First-principles data

formula; symmetry; case; theory; result
Y2O2CN2; P-3m1; element: C, hole: whole; r²SCAN, with a whole hole; "first-inflection energy of the carbon K absorption edge with a full 1s core hole 287.6 eV; position of the lowest-energy peak in the carbon K-edge X-ray absorption spectrum calculated with a full 1s core hole 288.0 eV; σ_abs at the first C K-edge XAS peak (FCH) 14.092 Mb; energy of the strongest C K-edge peak (full core hole) 288.0 eV"
Ag2Ba3S4; C2/m; -; r²SCAN+rVV10; average volume per atom 26.2 Å^3/atom
Ga5V2; P4/mbm; -; r²SCAN; "mass per unit volume 6.92 g cm⁻³; energy relative to competing phases -85 meV/atom; cohesive energy (E_coh) 3.67 eV per atom; density of states at the Fermi energy 0.19 per eV per atom"
Ta2SiC; P63/mmc; -; r²SCAN; "spin polarization of the current (negative for minority spin) 0.00 %; lowest plasma frequency ω_p along any direction 4.12 eV; maximum plasma frequency over all directions 5.38 eV; ρλ product 15.5 10⁻¹⁶ Ω m²; resistivity × electron MFP, best axis 11.8 10⁻¹⁶ Ω m²; product of bulk resistivity and mean free path along the least favourable axis 18.4 10⁻¹⁶ Ω m²"
RbPbAsO4; Pnma; -; Meep, on r²SCAN+rVV10 with the gap of HSE06; efficiency of one zone of a flat lens at a wavelength of 365 nm 52.4 %
CuCa2Sb2O8; C2/m; -; r²SCAN+U; "mass per unit volume 4.99 g cm⁻³; energy relative to competing phases 72 meV/atom"
CaMg2P2; P-3m1; -; a fit to the RPA's screening (on r²SCAN's bands); inverse screening length 1.20 Å⁻¹
Mo7Ta; P4/mmm; -; r²SCAN; average volume per atom 15.9 Å^3/atom
HgCaSi2P4; I-4; (110) facet; r²SCAN; surface energy γ 0.63 J/m2
Ta4Nb4Re; I4/mmm; -; the Boltzmann equation for a metal (r²SCAN, scaled by Ziman's formula, with PBEsol's spin-orbit correction); electrical resistivity due to phonon scattering at 77 K in the Ziman approximation, using r2SCAN with any correction for spin-orbit interaction 4.63 μΩ cm
Sr2FeC2N2; Ibam; -; HSE06; "ω_max(Γ) in HSE06 without LO-TO splitting 1485 cm-1; HSE06 I_IR of the most intense line 7708 km/mol per formula unit; HSE06 total integrated infrared absorption intensity per unit volume 164.44 km/mol per Å³; fraction of the total IR intensity in the strongest line (HSE06) 47 %; HSE06 frequency of the most intense IR mode 1303 cm-1"
Eu2SiS4; P21/m; -; HSE06; calculated band gap E_g 1.98 eV
SnCu2BaSe4; Ama2; -; strained cells' stresses (r²SCAN+rVV10); longitudinal elastic constant c_l (input to AMSET) 74 GPa
ErFe6Ge6; P6/mmm; (10-11) surface; r²SCAN; surface energy γ 1.42 J/m2
AgHg2BSe4; I-42m; (001) surface; r²SCAN+rVV10; surface energy γ 0.31 J/m2
Al2GaP3; Cc; (101) facet; r²SCAN; surface energy γ 1.00 J/m2
RuAs4; C2221; -; r²SCAN; "rigidity modulus 81 GPa; Young's modulus E 198 GPa"
SnRb2As2; Ibam; -; Boltzmann equation in r²SCAN+rVV10; "proportion of κ_L due to wave-like phonon tunnelling at 300 K (Boltzmann equation, r2SCAN) 12.37 %; κ_ph anisotropy ratio (max/min, 300 K, r2SCAN-BTE) 2.34; lattice thermal conductivity along the least conductive direction at 300 K (BTE, r2SCAN) 0.58 W m⁻¹ K⁻¹; r2SCAN BTE mode-averaged phonon linewidth normalized by frequency at 300 K 3.83 %; average lattice thermal conductivity at 300 K (r2SCAN+rVV10) 0.87 W m⁻¹ K⁻¹"
Y3Te2Se2; C2/m; (101) facet; r²SCAN+rVV10; work function φ 3.48 eV
rock-salt RbI; Fm-3m; -; DD-RSH-CAM with spin-orbit coupling; calculated minimum direct energy gap less the fundamental gap with the dielectric-dependent range-separated hybrid DD-RSH-CAM 0.00 eV
Rb3Se5; P1; -; r²SCAN; incompressibility 9 GPa
BeCd4S5; I-4; -; Boltzmann equation in r²SCAN; "proportion of κ_L due to wave-like phonon tunnelling at 300 K (Boltzmann equation, r2SCAN) 1.63 %; κ_L,max/κ_L,min (r2SCAN, 300 K) 1.24; lattice thermal conductivity along the least conductive direction at 300 K (r2SCAN) 5.07 W m⁻¹ K⁻¹; mean relative phonon linewidth at 300 K (r2SCAN) 1.2 %; average lattice thermal conductivity at 300 K from the Boltzmann transport equation with r2SCAN 5.90 W m⁻¹ K⁻¹"
PtIrB; Fdd2; (010) facet; r²SCAN; work function φ 5.44 eV
Y3Ni2Zn9; Immm; -; r²SCAN+rVV10; incompressibility 96 GPa